First-principles data

| Formula | Case | Functional | Remark | Result |
|---|---|---|---|---|
| short-circuited metal-insulator-metal stack of Ir(110), monoclinic P21/c HfO2(001) and Ir(110) | 8 cation planes, film clamped to the polar phase's lattice, twofold axis a along the polar phase's long axis, fcc Ir strained to the film, abrupt single-domain model | r²SCAN+rVV10 | not checked against measurements | total energy of the capacitor minus that of its polar-film counterpart -32 meV per formula unit; combined interface and field term in the energy relative to the polar-film capacitor 0.07 J/m^2 |
| a shorted capacitor of tetragonal (P42/nmc) Hf0.5Zr0.5O2 (100) between RuAl(110) electrodes | 8 cation planes thick, ordered alloy, clamped to the polar phase's lattice, pseudocubic indices, fourfold axis in the plane along the polar phase's long axis, CsCl-type RuAl strained to fit the film, abrupt single-domain model | spin-polarized r²SCAN+rVV10 on geometries relaxed without spin | not checked against measurements | total energy of the capacitor minus that of its polar-film counterpart 58 meV per formula unit |
| short-circuited metal-insulator-metal stack of Ir(110), tetragonal P42/nmc Hf0.5Zr0.5O2(100) and Ir(110) | 8 cation planes thick, ordered alloy, clamped to the polar phase's lattice, pseudocubic indices, fourfold axis in the plane along the polar phase's long axis, fcc Ir strained to fit the film, abrupt single-domain model | RPBE on r²SCAN+rVV10 geometries | not checked against measurements | total energy of the capacitor minus that of its polar-film counterpart 31 meV per formula unit; combined interface and field term in the energy relative to the polar-film capacitor -0.31 J/m^2 |
| a shorted capacitor of tetragonal (P42/nmc) ZrO2 (100) between Ir(110) electrodes | 8 cation planes thick, clamped to the polar phase's lattice, pseudocubic indices, fourfold axis in the plane along the polar phase's long axis, fcc Ir strained to fit the film, abrupt single-domain model | r²SCAN+rVV10 | not checked against measurements | total energy of the capacitor minus that of its polar-film counterpart 40 meV per formula unit; combined interface and field term in the energy relative to the polar-film capacitor 0.06 J/m^2 |
| short-circuited metal-insulator-metal stack of Rh(110), monoclinic P21/c Hf0.5Zr0.5O2(001) and Rh(110) | 8 cation planes thick, ordered alloy, clamped to the polar phase's lattice, twofold axis a along the polar phase's long axis, fcc Rh strained to fit the film, abrupt single-domain model | RPBE on r²SCAN+rVV10 geometries | not checked against measurements | total energy of the capacitor minus that of its polar-film counterpart -105 meV per formula unit; combined interface and field term in the energy relative to the polar-film capacitor -0.30 J/m^2 |